Calculated properties

We ran r2SCAN+rVV10 on a Pca2_1 HfO2 (111) slab in vacuum (3 cation layers) (polar c axis, 4 O replaced with F (2 F per O) on each face of a 45 Å² surface cell) (remark: not checked against measurements; it may have no barrier to the lower form; only metastable) and found that its mean bond distance from O to its 3 nearest-neighbor cations at the surface the polarization points away from is 2.03 Å, its average Bader charge of O bonded to 3 cations at the negative polar face is -1.24 e, its mean bond distance from O to its 4 nearest-neighbor cations at the surface the polarization points away from is 2.21 Å and its average Bader charge of O bonded to 4 cations at the negative polar face is -1.34 e.